First-principles data

r²SCAN+rVV10 with HSE06 band edges run on ordered Mg0.5Hg0.5Se [P3m1], Se_Hg (remark: further charges may be stable) finished: double donor level (2+/1+) above E_v = 0.29 eV, double donor level (2+/1+) below E_c = 0.85 eV, donor level (1+/0) above E_v = 0.48 eV, donor level (1+/0) below E_c = 0.67 eV
DFT-HSE06 run on NiAs-type BaO [P63/mmc], S on O's site finished: transition level (2+/0) above E_v = 0.82 eV, transition level (2+/0) below E_c = 2.98 eV
r²SCAN+rVV10 with HSE06 band edges run on InSiTe3 [P-31m], V_Te finished: double donor level (2+/1+) above E_v = 0.24 eV, double donor level (2+/1+) below E_c = 0.71 eV, donor level (1+/0) above E_v = 0.27 eV, donor level (1+/0) below E_c = 0.69 eV
DFT-HSE06 run on ordered Mg0.75Hg0.25S [P-43m], S_Hg finished: triple donor level (3+/2+) above E_v = 0.17 eV, triple donor level (3+/2+) below E_c = 2.81 eV, double donor level (2+/1+) above E_v = 0.46 eV, double donor level (2+/1+) below E_c = 2.52 eV, donor level (1+/0) above E_v = 0.90 eV, donor level (1+/0) below E_c = 2.08 eV
DFT-HSE06 run on Bi2W2O9 [Pbcn], O_i finished: donor level (1+/0) above E_v = 1.08 eV, donor level (1+/0) below E_c = 2.48 eV, transition level (0/2−) above E_v = 2.18 eV, transition level (0/2−) below E_c = 1.39 eV
DD-RSH-CAM run on CaCuAs [P63/mmc], As vacancy (remark: further charges may be stable) finished: donor level (1+/0) above E_v = 0.60 eV, donor level (1+/0) below E_c = 0.02 eV
r²SCAN+rVV10 with HSE06 band edges run on YMgAlSe4 [Imma], Y on Mg's site (remark: Its formation energy is below zero at every Fermi level, so either the crystal takes up this defect in bulk, or a competing phase that would limit it isn't listed) finished: donor level (1+/0) above E_v = 1.37 eV, donor level (1+/0) below E_c = 0.02 eV
DFT-HSE06 run on ordered GeTe0.75Se0.25 [R3m], V_Ge, Wyckoff 9b, (x, y, z) = (0.16, 0.84, 0.33) finished: acceptor level (0/1−) above E_v = 0.00 eV, acceptor level (0/1−) below E_c = 0.48 eV, double acceptor level (1−/2−) above E_v = 0.00 eV, double acceptor level (1−/2−) below E_c = 0.48 eV